First-principles data

titanium–hafnium neutral-atom pair in isolation, collision: head-on, energy: CM frame, electronic state: lowest found by scalar-relativistic PBE0 (remark: not checked against measurements; lacks spin-orbit coupling, which matters here) -> distance of closest approach r0 at E = 1 eV 1.746 Å, distance of closest approach r0 at E = 3 eV 1.659 Å, distance of closest approach r0 at E = 10 eV 1.495 Å, distance of closest approach r0 at E = 30 eV 1.300 Å, distance of closest approach r0 at E = 100 eV 1.053 Å
amorphous In2O3, In atom (bonded to 6 O at 2.03 to 2.36 Å), defect-free, quenched sample 1 by LAK on r2SCAN geometries (remark: such values missed their lab check, which had only other elements; a learned potential made the glass) -> ¹¹⁵In NMR quadrupolar coupling parameter C_Q -276 MHz
dissociation of adsorbed CH2CH2I into adsorbed CH2ICH and H on Ru(0001) by harmonic transition-state theory on r2SCAN+rVV10//rev-vdW-DF2 (remark: the same calculation in rev-vdW-DF2 missed its lab check on barriers; only an estimate, as no saddle converged; a reactant or product has no intact minimum) -> log10 of the backward rate constant in site⁻¹ s⁻¹ at 300 °C and unit coverages 9.1
reaction CCHCH2CH(O)CHC* + O* → CCHCH(O)CH2CC* + OH* on the W(110) surface by r2SCAN+rVV10//rev-vdW-DF2 (remark: not checked against measurements) -> energy change of the surface reaction, each species adsorbed on its own 0.22 eV
BN in F-43m, Ni_i center, within the relaxation time approximation at 300 K, 1 × 10^20 defects per cm^3, each with charge +2 and 2 unpaired electrons, no scattering by free carriers by r2SCAN + T-matrix and Boltzmann transport (remark: this method missed its lab check on dopants that give free carriers; the defect's scattering is probably a little low; leaves out scattering by the defect's spin or reorientation; rough, as a distortion around the defect is nearly unstable) -> phonon frequency at 50% cumulative lattice thermal conductivity 7.3 THz, phonon mean-free-path threshold below which 50% of heat conduction occurs 110 nm
MgO in Fm-3m, P on Mg's site, charge +3, no free-carrier scattering, 1e20 defects/cm³ by HSE06 (partly with r2SCAN force constants) + T-matrix and Boltzmann transport (remark: the same calculation in r2SCAN missed its lab check on dopants that give free carriers) -> lattice thermal conductivity at room temperature with defect scattering from the mass difference only 54.0 W/m·K
gaseous [GaF3]2, name: gallium trifluoride dimer by ωB97M-V//ωB97X-D3(BJ) (remark: not checked against measurements) -> adiabatic ionization potential 13.15 eV, vertical electron affinity EA_v 0.90 eV, adiabatic electron affinity (AEA) for forming the rearranged anion 2.35 eV, vertical detachment energy of the rearranged negative ion 5.18 eV
one Mn atom on free-standing graphene with a six-atom hole (one ring) whose 6 rim atoms each carry one F by RPBE on r2SCAN+rVV10 geometries (remark: the same calculation in r2SCAN+rVV10 missed its lab check; a lower state that displaces an atom of the sheet isn't counted) -> E_bind at the most favourable binding site, free-atom reference, positive when bound 0.01 eV, energy at the most stable site relative to an adatom on the pristine sheet -0.25 eV